Computed values

Crystal & Space group & System & Method & Remark & Result \\
\hline
Al–Ce co-doped polar o-phase HfO2 (Pca2_1) with Al on 6.25% and Ce on 3.12% of cation sites, compensated by vacancies on 1.56% of O sites & - & stress-free, one SQS (Hf29Al2CeO63), homogeneous switching, polar layers become spacers and spacers become polar & GGA-PBEsol & the same calculation in r2SCAN+rVV10 missed its lab check; another path to the same state is lower; real films switch at far lower fields & intrinsic Ec from the steepest slope of the path (forward) 15.1 MV/cm; intrinsic coercive field from the maximum slope of the switching path, backward 10.4 MV/cm \\
Ge & - & substitutional ruthenium, charge-state-specific ground-state geometry & r²SCAN & - & relaxation volume of the defect with charge 0 -4.0 Å³; strain derivative of the formation energy in charge state 0 under tensile biaxial strain in the (001) plane 24 meV/%; strain derivative of the defect formation energy under uniaxial tension along [110], charge state 0 12 meV/% \\
non-crystalline In–Ga–Zn oxide with [In]:[Ga]:[Zn] = 4:2:3 & - & In atom (with a share of the trapped electrons; neighbours O at 2.09, 2.20, 2.20 and 2.33 Å; nearest metal In at 2.75 Å; 2.15 Å from the defect) at an O vacancy holding one H (charge -1; as H on metal; the missing O was bonded to 3 In; nearest metals In at 1.7 Å, In at 2.1 Å, In at 2.3 Å, Ga at 3.0 Å and Zn at 3.1 Å) & r²SCAN & a learned potential made the glass; it may ionize in a larger cell; metals trap two of the electrons, and in HSE06 such forms are almost never as stable as charge +1 & Δns in the atomic sphere relative to the same atom without the defect 0.13 \\
gaseous OsO2 & - & name: osmium dioxide & B2GP-PLYP-D3(BJ)//ωB97X-D3(BJ) & not checked against measurements; not a one-electron transition, so may not be a spectrum's first strong band & vertical detachment energy of the anion 2.90 eV \\
wurtzite ZnO with Be on 4.17% of the cation sites & - & stress-free, one quasi-random Zn46Be2O48 cell, uniform polarization reversal through the layered hexagonal structure & r²SCAN & the same calculation in r2SCAN+rVV10 missed its lab check; real films switch at far lower fields & intrinsic Ec from the steepest slope of the path (forward) 21.5 MV/cm; intrinsic coercive field from the maximum slope of the switching path, backward 21.5 MV/cm \\
GaAs & F-43m & intrinsic stacking fault (ISF) on (111), 10×10²⁰ h⁺/cm³ in the valence band & HSE06 on r2SCAN geometries & not checked against measurements & fault energy per unit area 41.4 mJ/m² \\
gas-phase reaction Ti(NMe2)3(OMe) → TiH(NMe2)3 + HCHO & - & - & ωB97M(2)//PBE0-D3(BJ) & not checked against measurements & reaction enthalpy at 298 K 243.9 kJ mol⁻¹ \\
a-InGaZnO4 with OH coverage of 6.9 nm⁻² & - & surface Ga atom (bonded to 4 O, and to O of the adsorbate; 2.7 Å below the adsorbate-free surface's top heavy atom) beside the adsorbed product of the step O-MoO2Cl* + H2O → O-MoO2(OH)* + HCl (earlier: MoO2Cl2 binds at O-H and loses Cl as HCl), θ = 0.86 nm⁻² & HSE06 ΔSCF on r2SCAN+rVV10 geometries & its lab check passed, but had no case like this; one small patch, and a learned potential made the glass; the surface is metastable, as it has a lower form; the product may have lower forms & Ga 2p3/2 core-level shift with respect to the substrate line 0.44 eV \\